Calculated properties

AlCs₂LiP₂ (Ibam, no. 72)
functional: r²SCAN+rVV10
effective mass of electrons in the layer plane: 0.52 m_e
electron DOS effective mass: 0.88 m_e
effective density of states in the conduction band at room temperature: 2.1e+19 cm^-3
energy separation between the two lowest conduction bands: 0.34 eV
hole mass: 2.5 m_e
in-plane hole mass: 1.7 m_e

AgCdCl₄ (P2₁/c, no. 14)
functional: r²SCAN+rVV10
effective mass of electrons in the layer plane: 12 m_e
electron DOS effective mass: 10 m_e
effective density of states in the conduction band at room temperature: 8.2e+20 cm^-3
ΔE to next CB (same spin): 0.00 eV
hole mass: 7.2 m_e
in-plane hole mass: 8.1 m_e

Cs2MgZnP2 (Ibam)
functional: r²SCAN+rVV10
effective mass of electrons in the layer plane: 0.29 m_e
electron DOS effective mass: 0.45 m_e
effective density of states in the conduction band at room temperature: 7.6e+18 cm^-3
energy separation between the two lowest conduction bands: 0.83 eV
hole mass: 0.78 m_e
in-plane hole mass: 0.53 m_e

C₁₂H₄₀As₂Mn₃N₈S₈ (P-1, no. 2)
functional: r²SCAN+rVV10
effective mass of electrons in the layer plane: 0.95 m_e
electron DOS effective mass: 2.6 m_e
effective density of states in the conduction band at room temperature: 1.1e+20 cm^-3
ΔE to next CB (same spin): 0.25 eV
valence band DOS mass: 10 m_e
valence band effective density of states Nv at room temperature: 8.2e+20 cm^-3

N₂PtS₂ (C2/m, no. 12)
functional: r²SCAN+rVV10
effective mass of electrons in the layer plane: 0.52 m_e
electron DOS effective mass: 3.8 m_e
effective density of states in the conduction band at room temperature: 1.9e+20 cm^-3
energy separation between the two lowest conduction bands: 0.58 eV
hole mass: 2.0 m_e
in-plane hole mass: 1.4 m_e

GdN₃O₉ (P2₁/c, no. 14)
functional: r²SCAN+rVV10
effective mass of electrons in the layer plane: 4.0 m_e
electron DOS effective mass: 4.1 m_e
effective density of states in the conduction band at room temperature: 2.1e+20 cm^-3
ΔE to next CB (same spin): 0.04 eV
hole mass: 17 m_e
in-plane hole mass: 14 m_e

P2S3 (P21/c)
functional: r²SCAN+rVV10
effective mass of electrons in the layer plane: 1.3 m_e
electron DOS effective mass: 3.0 m_e
effective density of states in the conduction band at room temperature: 1.3e+20 cm^-3
energy separation between the two lowest conduction bands: 0.00 eV
hole mass: 1.8 m_e
in-plane hole mass: 1.6 m_e

Br₂FTl (C2/m, no. 12)
functional: r²SCAN+rVV10
effective mass of electrons in the layer plane: 0.54 m_e
electron DOS effective mass: 0.52 m_e
effective density of states in the conduction band at room temperature: 9.4e+18 cm^-3
energy separation between the two lowest conduction bands: 0.82 eV
hole mass: 2.5 m_e
in-plane hole mass: 3.2 m_e

Br₁₂Mn₅Na (C2/m, no. 12)
functional: r²SCAN+U+rVV10
effective mass of electrons in the layer plane: 31 m_e
electron DOS effective mass: 10 m_e
effective density of states in the conduction band at room temperature: 7.9e+20 cm^-3
ΔE to next CB (same spin): 3.43 eV
hole mass: 26 m_e
in-plane hole mass: 31 m_e

F₂HgI₂Tl₂ (C2/m, no. 12)
functional: r²SCAN+rVV10
effective mass of electrons in the layer plane: 1.3 m_e
electron DOS effective mass: 5.2 m_e
effective density of states in the conduction band at room temperature: 3e+20 cm^-3
energy separation between the two lowest conduction bands: 1.72 eV
hole mass: 1.2 m_e
in-plane hole mass: 0.95 m_e

BrRhSe (P2₁/m, no. 11)
functional: r²SCAN+rVV10
effective mass of electrons in the layer plane: 0.41 m_e
electron DOS effective mass: 0.81 m_e
effective density of states in the conduction band at room temperature: 1.8e+19 cm^-3
energy separation between the two lowest conduction bands: 0.66 eV
hole mass: 1.3 m_e
in-plane hole mass: 1.1 m_e

SrPaCl6 (C2/m)
functional: r²SCAN+rVV10
effective mass of electrons in the layer plane: 5.8 m_e
electron DOS effective mass: 6.8 m_e
effective density of states in the conduction band at room temperature: 4.5e+20 cm^-3
ΔE to next CB (same spin): 0.02 eV
energy distance to the bottom of the conduction band of opposite spin: 0.43 eV
valence band DOS mass: 21 m_e

Br₄PbSr (P2/m, no. 10)
functional: r²SCAN+rVV10
effective mass of electrons in the layer plane: 0.56 m_e
electron DOS effective mass: 2.0 m_e
effective density of states in the conduction band at room temperature: 7e+19 cm^-3
energy separation between the two lowest conduction bands: 0.79 eV
hole mass: 1.4 m_e
in-plane hole mass: 1.2 m_e

C5H14N2O7Se2V (P21)
functional: r²SCAN+rVV10
effective mass of electrons in the layer plane: 30 m_e
electron DOS effective mass: 12 m_e
effective density of states in the conduction band at room temperature: 1.1e+21 cm^-3
ΔE to next CB (same spin): 0.00 eV
energy distance to the bottom of the conduction band of opposite spin: 0.12 eV
hole mass: 2.7 m_e

BrGaSe (Pmn2₁, no. 31)
functional: r²SCAN+rVV10
effective mass of electrons in the layer plane: 0.27 m_e
electron DOS effective mass: 0.31 m_e
effective density of states in the conduction band at room temperature: 4.4e+18 cm^-3
energy separation between the two lowest conduction bands: 0.55 eV
hole mass: 1.2 m_e
in-plane hole mass: 0.80 m_e

BiSbTe₃ (P2/m, no. 10)
functional: r²SCAN+rVV10
effective mass of electrons in the layer plane: 0.14 m_e
electron DOS effective mass: 0.23 m_e
effective density of states in the conduction band at room temperature: 2.7e+18 cm^-3
energy separation between the two lowest conduction bands: 0.15 eV
hole mass: 0.18 m_e
in-plane hole mass: 0.14 m_e
experiment: BiSbTe3 (R-3m): hole mass = 0.14 m_e (single crystal, cyclotron mass, p-type metallic sample, Shubnikov-de Haas oscillations)

Hg3ZrSe2Cl6 (P21/c)
functional: r²SCAN+rVV10
effective mass of electrons in the layer plane: 1.0 m_e
electron DOS effective mass: 1.9 m_e
effective density of states in the conduction band at room temperature: 6.6e+19 cm^-3
energy separation between the two lowest conduction bands: 0.00 eV
hole mass: 2.7 m_e
in-plane hole mass: 5.7 m_e

Br₂OPu₂Se (Pmc2₁, no. 26)
functional: r²SCAN+rVV10
effective mass of electrons in the layer plane: 12 m_e
electron DOS effective mass: 11 m_e
effective density of states in the conduction band at room temperature: 8.7e+20 cm^-3
ΔE to next CB (same spin): 0.00 eV
energy distance to the bottom of the conduction band of opposite spin: 0.93 eV
hole mass: 13 m_e

Rb(H2)(SeH) (Pmc21)
functional: r²SCAN+rVV10
effective mass of electrons in the layer plane: 1.2 m_e
electron DOS effective mass: 1.6 m_e
effective density of states in the conduction band at room temperature: 5e+19 cm^-3
energy separation between the two lowest conduction bands: 0.20 eV
hole mass: 1.3 m_e
in-plane hole mass: 0.87 m_e

YInTe3 (Ama2)
functional: r²SCAN+rVV10
effective mass of electrons in the layer plane: 0.28 m_e
electron DOS effective mass: 0.48 m_e
effective density of states in the conduction band at room temperature: 8.3e+18 cm^-3
energy separation between the two lowest conduction bands: 0.00 eV
hole mass: 0.44 m_e
in-plane hole mass: 0.33 m_e

KS2F9 (P-1)
functional: r²SCAN+rVV10
effective mass of electrons in the layer plane: 23 m_e
electron DOS effective mass: 24 m_e
effective density of states in the conduction band at room temperature: 2.9e+21 cm^-3
energy separation between the two lowest conduction bands: 0.00 eV
hole mass: 12 m_e
in-plane hole mass: 10 m_e

BrCd₂I₃ (Pmm2, no. 25)
functional: r²SCAN+rVV10
effective mass of electrons in the layer plane: 0.27 m_e
electron DOS effective mass: 0.27 m_e
effective density of states in the conduction band at room temperature: 3.6e+18 cm^-3
energy separation between the two lowest conduction bands: 1.18 eV
hole mass: 1.3 m_e
in-plane hole mass: 0.97 m_e

LiI2Br (P1)
functional: r²SCAN+rVV10
effective mass of electrons in the layer plane: 4.7 m_e
electron DOS effective mass: 6.5 m_e
effective density of states in the conduction band at room temperature: 4.2e+20 cm^-3
energy separation between the two lowest conduction bands: 0.47 eV
hole mass: 1.6 m_e
in-plane hole mass: 1.1 m_e

BiCl₂F (Immm, no. 71)
functional: r²SCAN+rVV10
effective mass of electrons in the layer plane: 0.52 m_e
electron DOS effective mass: 2.9 m_e
effective density of states in the conduction band at room temperature: 1.3e+20 cm^-3
energy separation between the two lowest conduction bands: 0.87 eV
hole mass: 1.4 m_e
in-plane hole mass: 0.95 m_e